Within r²SCAN, the (001) surface of Sc3BiTe2 in Immm (18.6 Å film) is found to have a γ_surf of 0.71 J/m2.

The (11-20) surface of YAgAl4Ge2 in R-3m (10.5 Å film) was studied in r²SCAN, where its γ_surf equals 1.07 J/m2.